Calculated properties

formula  system  method  remark  result
polar Pca2₁ HfO2 containing Ga on 18.8% of cation sites together with compensating O-site vacancies on 4.69% of O sites  stress-free, one quasi-random Hf26Ga6O61 cell, single domain, axis 1 the long one and 3 along the polarization as counted from fluorite  r2SCAN+rVV10  -  clamped-ion piezoelectric constant e33 0.46 C/m²; internal-strain part of the piezoelectric constant e33 -1.84 C/m²; clamped-ion elastic constant C33 426 GPa
wurtzite AlN:Si with 6.25% cation-site substitution and 2.08% of cation sites vacant for charge compensation  (0001) film at -2% biaxial strain, one quasi-random Al44Si3N48 cell, single domain  r2SCAN+rVV10  -  clamped-ion piezoelectric constant e33 -0.52 C/m²; internal-strain part of the piezoelectric constant e33 1.70 C/m²; clamped-ion elastic constant C33 525 GPa
hexagonal wurtzite AlN  (0001) film at -1% biaxial strain, single domain  r2SCAN+rVV10  -  clamped-ion piezoelectric constant e33 -0.48 C/m²; internal-strain part of the piezoelectric constant e33 1.82 C/m²; clamped-ion elastic constant C33 495 GPa
polar orthorhombic (Pca21) Hf0.5Zr0.5O2 with La on 12.5% of the cation sites and compensating vacancies on 3.12% of the O sites  (111) film at 0% biaxial strain, one quasi-random Hf14Zr14La4O62 cell, single domain, axis 1 the long one and 3 along the polarization as counted from fluorite  r2SCAN+rVV10  functionals disagree widely  clamped-ion piezoelectric constant e33 0.46 C/m²; internal-strain part of the piezoelectric constant e33 -0.28 C/m²